DFT results

1. In3RhPd2 [No. 164]: HSE12s (remark: without LO-TO splitting) ω_max(Γ) 162 cm⁻¹
2. KAlC2O6 [R-3]: vdW-DF2 formation energy from the elements -2.2 eV/atom
3. Ca3Ba2Ge [No. 166]: AM05 average volume per atom 39 Å³/atom
4. Al2CuNiPt2Ti2 [No. 115], -1% uniaxial strain parallel to [001]: DFT-HSE06 density of electronic states g(E) within roughly 0.2 eV on either side of the Fermi level 0.390 states/eV per atom, energy relative to the unstrained structure 0.344 meV atom⁻¹, uniaxial stress (tension positive) -0.409 GPa
5. PbZnTi2 [No. 123]: PET-MAD-S 1.6 (machine-learned potential) single-crystal elastic constant C44 67.91 GPa, Poisson's ratio νH in the Hill approximation 0.300, polycrystalline P-wave velocity 4.321 km s⁻¹, transverse sound velocity vt of the polycrystalline aggregate 2.310 km s⁻¹, Debye temperature derived from elastic moduli 293.8 K
6. Mg5S4Te [No. 119], +2% biaxial strain parallel to (001): MACE-MPA-0 (machine-learned potential) energy relative to the unstrained structure 2.587 meV atom⁻¹, mean in-plane stress σ∥ (positive = tensile) 0.822 GPa
7. Li3NbO4 [I4/mmm], at 1.5 GPa: DFT-r2SCAN (remark: without LO-TO splitting) ω_max(Γ) 701 cm⁻¹
8. ZnBeSi2Sb3P [No. 1]: DFT-HSE06 calculated bandgap 1.2 eV
9. Ir2Ag5 [C2/m]: DFT-r2SCAN formation energy from the elements 0.3 eV/atom
10. BiSbS3 [Pmn21]: r²SCAN+D3(BJ) calculated bandgap 1.4 eV
11. CuAgZr4 [No. 123]: M06-SX calculated bandgap 0.0 eV
12. Ba3PtO4 [I4/mmm], -1% biaxial strain in the (001) plane: DFT-r2SCAN average volume per atom 18 Å³/atom